[r2SCAN+rVV10] triclinic PtVS4 (space group P1, no. 1): energy above hull = 73 meV/atom, cohesive energy = 4.57 eV/atom, density = 5.41 g/cm³, formation energy with spin-orbit coupling = -0.682 eV/atom
[DFT-r2SCAN] tetragonal ScMnCoC2 (space group I-4m2, no. 119): wavelength (dip in reflectance) = 430 nm, reflectance (dip in reflectance) = 36 %
[r2SCAN+rVV10] monoclinic Cs2RbYBr6 (space group P21/c, no. 14): mean Bader charge (Cs) = 0.86 e, mean Bader charge (Rb) = 0.84 e, mean Bader charge (Y) = 2.10 e, mean Bader charge (Br) = -0.78 e
[r2SCAN+U] triclinic Mn5SnO8 (space group P1, no. 1): energy above hull = 85 meV/atom, density = 5.21 g/cm³, formation energy with spin-orbit coupling = -1.938 eV/atom